r2SCAN meta-GGA predicts that an O atom (bonded to 2 In, 1 Ga and 1 Zn; to 1 In, 1 Ga and 1 Zn without the defect; 3.95 Å from the defect) at interstitial H (charge +1; as a hydroxyl; nearest metals Zn at 2.4 Å, Zn at 2.6 Å, In at 2.7 Å, Ga at 3.0 Å and In at 3.0 Å) in amorphous InGaZnO4 (cooled at 270 K/ps) (remark: not checked against measurements; a learned potential made the glass; includes a lasting rearrangement of the glass; without the cell's charged background, about 0.2 eV higher per unit of positive charge; with the core hole its sign may differ) has an initial-state O 1s core-level shift (CLS) from the mean O binding energy in the defect-free film of -0.30 eV and an O 1s binding energy shift in the initial-state approximation, relative to the same atom without the defect of -0.04 eV.